hydroxylated α-cristobalite SiO2(101) with 4.9 single silanols per nm², reaction O-Mn(iPr-amd)* + H2O + H2O → O-Mn(OH)* + HiPr-amd + H2O (co-reactant's ligand exchange; following O-H* + Mn(iPr-amd)2 → O-Mn(iPr-amd)* + HiPr-amd; the grafted Mn is bonded to one O and one OH of the surface; iPr-amd = N,N'-diisopropylacetamidinato), 1.63 nm² cell | transition-state theory on rev-vdW-DF2//r2SCAN+rVV10 (remark: r2SCAN+rVV10 missed its lab check on barriers; a barrierless path may exist; a lower path may exist; the products lie above the transition state) | log₁₀ of the first-order rate constant for reaction from the adsorbed state, in s⁻¹, at 100 °C: 8.1 | log₁₀ of the first-order rate constant for reaction from the adsorbed state, in s⁻¹, at 200 °C: 8.9 | log₁₀ of the first-order rate constant for reaction from the adsorbed state, in s⁻¹, at 300 °C: 9.3 | log₁₀ of the first-order rate constant for reaction from the adsorbed state, in s⁻¹, at 400 °C: 9.7
bare hexagonal La2O3(0001) surface, surface O atom (bonded to 4 La; 1.0 Å below the adsorbate-free surface's top heavy atom) beside reacted Si2H6 (split into SiH3 (on O) and SiH3 (on La)), coverage 0.83 per nm² | r2SCAN ΔSCF on r2SCAN+rVV10 geometries (remark: its lab check passed, but had no case like this; the substrate's O line converged slowly; other products may be lower) | O 1s BE shift from the substrate line (initial-state part only): -0.25 eV
gas-phase dissociation B(NH2)(NHtBu)2 → B(NHtBu)2 + NH2 | PBE0-D3(BJ)//ωB97X-D3(BJ) (remark: not checked against measurements) | D_0: 4.98 eV
amorphous indium gallium zinc oxide with an atomic ratio of In:Ga:Zn = 1:4:1, O atom (bonded to 3 Ga; 2.86 Å from the defect) at interstitial H (charge -1; as H on metal; nearest metals Ga at 1.6 Å, Zn at 1.8 Å, Ga at 2.8 Å, Ga at 2.9 Å and Ga at 3.0 Å) | r²SCAN (remark: not checked against measurements; a learned potential made the glass; usually not the lowest form at this charge; without the cell's charged background, about 0.2 eV higher per unit of positive charge; with the core hole its sign may differ) | O 1s binding energy shift in the initial-state approximation, relative to the O mean in the pristine film: 0.40 eV | change in the atom's initial-state O 1s binding energy on introducing the defect: -0.24 eV
second transition state in the aqueous cleavage of the Si-N bond of Si(NHSiH3)2(NH2)-NH2 (a cluster model of silicon nitride) by two HF, 3 further explicit waters, etchant at 1 mol/L, its parts already together, associative path; at this point: 2 H transfers | ωB97M-V/SMD//B3LYP-D4 | WBI of the Si–N bond to the leaving group: 0.45 | IAO charge on the central Si atom: 1.76 e | leaving-nitrogen IAO charge: -0.78 e
indium zinc oxide (amorphous, 1 In per 3 Zn), Zn atom (bonded to 4 O; 3.60 Å from the defect) at interstitial H (charge -1; as H on metal; nearest metals Zn at 1.6 Å, Zn at 1.7 Å, Zn at 2.7 Å, In at 2.9 Å and Zn at 3.2 Å) | HSE06 on r2SCAN geometries (remark: such values missed their lab check; a learned potential made the glass; usually not the lowest form at this charge; includes a lasting rearrangement of the glass) | ⁶⁷Zn NMR quadrupolar coupling parameter C_Q: -22.8 MHz
H2O on Br-precovered Mo(321) (7.2 Br/nm²), 1.11 nm² cell | optB88-vdW//rev-vdW-DF2 (remark: the same calculation in rev-vdW-DF2 missed its lab check on clean surfaces) | E_ad (negative = bound): -0.72 eV | change in adsorption energy relative to the clean surface (positive = weaker binding): 0.13 eV
gas-phase reaction (C5H5)Ta(CO)4 + N2H4 → Ta(NH2NH)(CO)4 + C5H6 | PBE0-D3(BJ)//ωB97X-D3(BJ) (remark: the same calculation in ωB97M-V missed its lab check on transition metals' reaction enthalpies) | 298 K reaction enthalpy: 124.8 kJ/mol
amorphous indium gallium zinc oxide with an atomic ratio of In:Ga:Zn = 5:1:3, O atom (neighbours Ga at 1.88 Å (which has 4 O), Zn at 1.89 Å (3 O), Zn at 1.93 Å (4 O); 2.51 Å from the defect) at an O vacancy holding one H (charge -1; as H on metal; the missing O was bonded to 2 In and 2 Zn; nearest metals In at 1.7 Å, In at 2.0 Å, Zn at 2.3 Å, Zn at 2.9 Å and Ga at 3.6 Å) | LAK ΔSCF on r2SCAN geometries (remark: not checked against measurements; a learned potential made the glass; it may ionize in a larger cell; metals trap two of the electrons, and in HSE06 such forms are almost never as stable as charge +1; without the cell's charged background, about 0.2 eV higher per unit of positive charge) | O 1s core-level shift (CLS) from the mean O binding energy in the pristine film: -0.24 eV
gallium zinc oxide (amorphous, 5 Ga per 1 Zn), O atom (bonded to 2 Ga and 1 Zn; 3.89 Å from the defect) at interstitial H (charge -1; as H on metal; nearest metals Ga at 1.6 Å, Ga at 2.1 Å, Ga at 2.5 Å, Ga at 3.0 Å and Ga at 3.7 Å) | HSE06 on r2SCAN geometries (remark: such values missed their lab check; a learned potential made the glass; usually not the lowest form at this charge; includes a lasting rearrangement of the glass) | ¹⁷O C_Q: 4.92 MHz
cyclic adsorbate cyclo[CH2CH2CH2CHCH] on a Pt(111) slab | r2SCAN+rVV10//rev-vdW-DF2 (remark: the same calculation in rev-vdW-DF2 missed its lab check on binding energies) | G_ads (harmonic), 10 Pa, 200 °C: -0.65 eV | G_ads (harmonic), 10 Pa, 300 °C: -0.37 eV | G_ads (harmonic), 10 Pa, 400 °C: -0.09 eV
4H-SiC in P63mc, Sc on Si's site next to Sc on Si's site, on the quasi-cubic site of Si and the quasi-cubic site of Si, net spin 0 μB at charge 0 and 1 μB at charge -1, in a metastable form at charge -1 | HISS (remark: the spin is unsure; may be a broken-symmetry spin state; from an extrapolated curve; such barriers missed their lab check, and real ones can be far lower) | ΔE_b for hole capture, q = -1 (classical, from potential energy curves along the configuration coordinate): 0.05 eV
amorphous TiO2, reaction Ti-O + H2S → Ti-SH + H-O of one molecule with one Ti-O bond, at one 1.88 Å bond picked for a low transition state, with the attacked Ti bonded to 6 O, and the leaving O to 3 Ti at angles of 94° and 131° to the bond | PBE0-D3(BJ) on r2SCAN+rVV10 geometries (remark: barely checked against measurements; a learned potential made the glass; other bonds change too; probably about 0.2 eV too low, to judge by coupled cluster on molecules; the search is unsure in glasses with a metal; the attacked bond doesn't fully break; a higher saddle may lie on the way) | activation energy relative to the molecule's lowest-energy state next to the bond: 0.53 eV
TiSi2 in Cmcm, V on Si's site, the lowest of the inequivalent sites | r²SCAN (remark: not checked against measurements) | defect formation energy of dissolved V, chemical potentials fixed by bulk V and bulk Si: 0.47 eV
hydroxylated MgO(111), with 13.1 bridging OH per nm², after replacing 1.1 OH per nm² by F, reaction OH(surface) + HF(g) → F(surface) + H2O(g), 0.92 nm² cell | r2SCAN+rVV10 (remark: not checked against measurements) | mean energy change of the reaction on going from zero to this coverage: -0.93 eV
the aqueous oxidation of the Ge-Ge bond of Ge(OH)2F-GeH3 (a cluster model of germanium) by peracetic acid, 3 further explicit waters, etchant at 1 mol/L, an alternative to the lowest path found, multistep oxidation | LC-ωPBE-D3(BJ)/SMD//B3LYP-D4 (remark: this method missed its lab check; ωB97M-V's barriers for Ge and SiGe are far above those from measured etch rates) | largest free energy barrier at 25 °C measured from the reactants or any preceding minimum: 133.2 kJ/mol